PBE0-D3(BJ)/SMD//B3LYP-D4 with no outer waters predicts that the aqueous equilibrium [Hg(C2H5NO2)(OH)]⁺ + C2H4NO2⁻ + H2O ⇌ [Hg(C2H4NO2)2(H2O)2] (ligand, in any protonation state: glycinate) (remark: the same calculation in ωB97M-V/SMD missed its lab check; the method's mean absolute error on like measurements is 10.0 log units) has a log10 of the binding constant at 25 °C of 10.5.

ωB97M-V/SMD//B3LYP-D4 with no outer waters gives [Mn(H2O)6]³⁺(aq) + C2H6O7P2²⁻(aq) ⇌ [Mn(C2H6O7P2)(H2O)4]⁺(aq) + 2 H2O (ligand, in any protonation state: 1-hydroxyethane-1,1-diphosphonate) (remark: this method missed its lab check; the method's mean absolute error on like measurements is 9.3 log units) a log10 of the binding constant at 25 °C of 29.6 and a standard Gibbs energy of reaction at 25 °C of -168.8 kJ/mol.

LC-ωPBE-D3(BJ)/SMD//B3LYP-D4 with no outer waters gives the equilibrium [Ag(C2O4)(H2O)2]⁻ + C2O4²⁻ ⇌ [Ag(C2O4)2]³⁻ + 2 H2O in aqueous solution (ligand, in any protonation state: oxalate) (remark: the same calculation in ωB97M-V/SMD missed its lab check; the method's mean absolute error on like measurements is 10.4 log units) a log10 of the binding constant at 25 °C of 3.9.

r²SCAN-D4/SMD//B3LYP-D4 with 12 explicit outer waters predicts that the formation of [V(C2H5O7P2)(OH)(H2O)3]⁻ and 2 H2O from aqueous [V(H2O)6]³⁺ and C2H4O7P2⁴⁻ (ligand, in any protonation state: 1-hydroxyethane-1,1-diphosphonate) (remark: the same calculation in ωB97M-V/SMD missed its lab check; the method's mean absolute error on like measurements is 2.9 log units) has a log10 of the binding constant at 25 °C of 20.1.

ωB97M-V/C-PCM//B3LYP-D4 with no outer waters predicts that the aqueous 1:1 reaction of [V(H2O)6]³⁺ with the SO4²⁻ anion yielding [V(SO4)(H2O)5]⁺ plus H2O (ligand, in any protonation state: sulfate) (remark: the same calculation in ωB97M-V/SMD missed its lab check) has a log10 of the binding constant at 25 °C of 30.3.

LC-ωPBE-D3(BJ)/SMD//B3LYP-D4 with no outer waters predicts that the aqueous equilibrium [Ce(C6H4O2)(H2O)7]⁺ + C6H4O2²⁻ ⇌ [Ce(C6H4O2)2(H2O)4]⁻ + 3 H2O (ligand, in any protonation state: catecholate) (remark: the same calculation in ωB97M-V/SMD missed its lab check; the method's mean absolute error on like measurements is 10.4 log units) has a log10 of the binding constant at 25 °C of 18.5.

ωB97M-V/C-PCM//B3LYP-D4 with no outer waters predicts that [V(H2O)6]³⁺(aq) + C3H2O4²⁻(aq) ⇌ [V(C3H2O4)(H2O)4]⁺(aq) + 2 H2O (ligand, in any protonation state: malonate) (remark: the same calculation in ωB97M-V/SMD missed its lab check) has a log10 of the binding constant at 25 °C of 39.3.

DLPNO-CCSD(T)/CBS//B3LYP-D4 plus ωB97M-V/SMD solvation with no outer waters predicts that aqueous complex formation ([Hg(C2H7NO)(H2O)3]^2+ + C2H7NO = [Hg(C2H7NO)2]^2+ + 3 H2O) (ligand, in any protonation state: ethanolamine) (remark: the same calculation in ωB97M-V/SMD missed its lab check; the method's mean absolute error on like measurements is 9.5 log units) has a log10 of the binding constant at 25 °C of 18.1.